DFT results

Formula; Symmetry; Case; Functional; Remark; Result
ordered Hf0.25Ti0.25Zr0.5S1.5Se0.5; Cm; -; optB88-vdW; doubtful: it includes the strain energy of another functional's geometry; E_mix (ref. HfZrS3Se and TiZrS3Se, both Pm) 3.983 meV per atom
TiTa4; R-3m; -; HSE; -; V/N 17.9 A^3/atom
Tl2PdF6; Fm-3m; -; SevenNet-l3i5 (machine-learned potential); -; V/N 17.9 A^3/atom
PdHfGe; F-43m; -; SevenNet-0+D3(BJ) (machine-learned potential); -; "polycrystalline longitudinal sound velocity 3.950 km/s; S-wave velocity of the polycrystalline material 1.308 km/s; Debye temperature from elastic constants 167.2 K"
Nb2Se5; C2/c; -; MACE-MPA-0 (machine-learned potential); -; K_0 18 GPa
Ti2PdAg; Fm-3m; on the lattice of Sc2PdAg; MACE-MPA-0 (machine-learned potential); -; softest optical mode frequency at q = 0 (negative if unstable) -52.63 1/cm
AlZn3Ba; I4mm; -; r²SCAN; -; ΔE_f -0.21 eV atom⁻¹
PtCa2Se; R-3m; -; HSE; -; calculated band gap E_g 1.39 eV
ordered In0.25Ga0.75N; R3m; +0.75% [1-100]/[11-20] shear strain; SevenNet-0 (machine-learned potential); -; "ΔE vs. the undeformed cell 0.181 meV per atom; shear stress component 0.604 GPa"
NbCaO3; R-3c; -; AM05; -; ΔE_f -2.87 eV atom⁻¹
ZnCu3Y2; R-3m; -; MACE-MPA-0 (machine-learned potential); -; K_0 74 GPa
CrMoN; P4/nmm; -; OFR2; -; density of states within about 0.2 eV of the Fermi energy 0.488 states/eV per atom